Compound; System; Theory; Average Re–C bond length [Å]; Average Re–O bond length [Å]; Average Re–N bond length [Å]; min. intermol. O-H dist. [Å]; min. intermol. O-C dist. [Å]; Shortest intermolecular C···C distance [Å]
solid Re(C5H4NO)(CO)4 (C5H4NO has SMILES [O-]C=C1C=CC=N1); crystalline molecular solid, P21/c symmetry, primitive-cell Z = 4; rev-vdW-DF2; 1.968; 2.172; 2.151; 2.42; 3.12; 3.43